Computed values

wurtzite CdS, point defect In_Cd, on 1 of 18 sublattice sites
functional: GGA-PBEsol
ΔE_sub: 0.78 eV

orthorhombic Ge3Si5 (Pmm2), neutral point defect Si_Ge (site 2 of 3), 32-atom supercell, Ge-rich conditions
functional: GGA-PBE
remark: doubtful: it includes the strain energy of another functional's geometry
formation energy E_f: -0.11 eV

monoclinic PdPtCl4 (Pc), freestanding sheet, 2-layer-thick film
functional: PBE+D3(BJ)
average nearest-neighbor distance: 2.312 Å
separation of the outermost nuclei along the surface normal: 9.893 Å
mean layer spacing: 5.011 Å

In4Se3S (P3m1), I substituting for Se (site 1 of 3), 1 in 12
functional: PET-OMat-S+D3(BJ) (machine-learned potential)
ΔE_sub: 0.40 eV

orthorhombic VOTe (Cmmm), (100) face, 6.4 Å thick film
functional: GGA-PBE
density of states within about 0.2 eV of the Fermi energy: 0.437 states/eV per atom
spin polarization P close to the Fermi level: 93.82 %
highest spin magnetic moment among all atomic sites: 1.232 Bohr magnetons

TaMoSe4 (Cm), sheet, 1 layer
functional: PBE+D3(BJ)
average nearest-neighbor distance: 2.558 Å
separation of the outermost nuclei along the surface normal: 3.352 Å
lattice constant a: 3.366 Å
b-axis lattice constant: 5.834 Å

orthorhombic Mg3ZnS4 (Cmmm), neutral point defect v_Mg (site 2 of 2), relative to the pure elements, supercell of 32 atoms
functional: MACE-MPA-0 (machine-learned potential)
formation energy E_f: 4.62 eV

In3Ga2AsSb4 (R3m)
functional: PET-OMAD-S (machine-learned potential)
shear modulus (VRH average): 21.58 GPa
Young's modulus (Voigt–Reuss–Hill average): 55.65 GPa
second-order elastic constant C11: 74.49 GPa
second-order elastic constant C12: 28.79 GPa
second-order elastic constant C13: 25.62 GPa
second-order elastic constant C33: 88.26 GPa

hexagonal LaAu2 (P6/mmm), (10-11) face, 5.4 Å thick film
functional: r²SCAN
work function: 3.35 eV

monoclinic OsCoSb4 (P2/m)
functional: PET-OMat-S (machine-learned potential)
mean atomic volume: 21.3 Å³/atom

CsRbAu2Se2 (Amm2), (010) surface, 14.3 Å film
functional: GGA-PBE
ionization potential (IP): 4.10 eV

tetragonal Zn4Se2TeS (I-42m)
functional: LDA
incompressibility: 70 GPa